Computed values

the gas-phase oxidative addition MoCp(CO)(NO) + CH4 → MoH(CH3)Cp(CO)(NO) was studied in ωB97M-V//ωB97X-D3(BJ) (ωB97X-V for some structures) (remark: this method missed its lab check on activation energies), where its transition-state enthalpy at 298 K (relative to the separated reactants, singlet path, step 2 of 2) equals -2.9 kJ/mol.
gaseous SiH3(OPh) (name: (phenoxy)silane) was studied in PBE0-D3(BJ)//ωB97X-D3(BJ) (remark: not checked against measurements), where its vertical ionization energy equals 8.50 eV and its adiabatic ionization energy equals 8.15 eV.